Calculated properties

Ba(SCN)Cl·H2O (space group Pnma) was studied in r²SCAN+rVV10, where its mdh* equals 20 m₀, its effective DOS Nv (T = 300 K) equals 2.2e+21 per cm³ and its energy separation ΔE to the next valence band equals 0.00 eV.
Within r²SCAN, Y3Ni4In4 (space group Immm) is found to have a ρλ product along the least favorable axis of 25.1 ×10⁻¹⁶ Ω m².
BaPdBi3 (space group Pmn21) was studied in r²SCAN+rVV10, where its DOS at the Fermi level (SOC included) equals 0.50 per eV per atom.
Within r²SCAN, Ag6Au5Ga (space group Immm) is found to have an average Bader charge of Ag of 0.16 e, an average Bader charge of Au of -0.29 e and an average Bader charge of Ga of 0.50 e.
C18H14N4OS (space group P21) was studied in r²SCAN+rVV10, where its size of the S NMR quadrupolar coupling CQ equals 35.8 MHz and its highest S NQR frequency equals 19.3 MHz.
CrPd5Bi (space group P4/mmm) was studied in r²SCAN, where its maximum sphere-projected spin moment equals 3.46 μB.
Within r²SCAN+rVV10, Cs2KThAt6 (space group P4/mmm) is found to have a DOS at the Fermi level (SOC included) of 0.42 per eV per atom.
Within r²SCAN shifted to the HSE06 gap, K3AgF7 (space group Cm) is found to have a n(589 nm) at 50° from the a axis of 1.84, a nb(589 nm) of 1.86 and a refractive index (589 nm, 31° from c) of 2.49.
LaZnC (space group C2/m) was studied in r²SCAN, where its modulus of elasticity in shear equals 16.6 GPa, its Young modulus equals 45.8 GPa, its lateral contraction ratio ν equals 0.38, its density equals 5.88 g/cm³, its bulk modulus under hydrostatic loading equals 61.4 GPa and its universal anisotropy index A^U equals 3.4.
Within r²SCAN, Ga4Sn (space group C2/m) is found to have a DOS at the Fermi level (SOC included) of 0.31 per eV per atom.
Within r²SCAN+rVV10, C4H17B11 (space group P21/m) is found to have an elastic tensor component C46 of -2.0 GPa.
UFe2Ni (space group P4/mmm) was studied in r²SCAN, where its imaginary part of the interband dielectric function at 3 eV equals 21 and its imaginary part of the interband dielectric function at 5 eV equals 15.
Within r²SCAN+rVV10, Sr3SiAs4 (space group Pnma) is found to have an EFG tensor eigenvalue Vzz for Si of -2.17 ×10²¹ V/m² and a (Vxx − Vyy)/Vzz at the Si site of 0.42.
CsUTiTe5 (space group Pmma) was studied in r²SCAN+rVV10, where its U 6d contribution to N(EF) in states per eV per U atom equals 0.10, its U 5f contribution to N(EF) in states per eV per U atom equals 0.93, its Ti 3d contribution to N(EF) in states per eV per Ti atom equals 0.32, its Te 5s contribution to N(EF) in states per eV per Te atom equals 0.008 and its Te 5p contribution to N(EF) in states per eV per Te atom equals 0.18.
Within r²SCAN, Hf2TiFe2Pd2As4 (space group Pm) is found to have a nearest-neighbour bond length d(Fe–As) of 2.44 Å, a nearest-neighbour bond length d(Pd–As) of 2.49 Å, a nearest-neighbour bond length d(Ti–As) of 2.50 Å, a nearest-neighbour bond length d(Hf–As) of 2.71 Å and a nearest-neighbour bond length d(Hf–Fe) of 2.71 Å.
Within r²SCAN+rVV10, RbNaAsH (space group P3m1) is found to have a heat of formation of -0.45 eV/atom.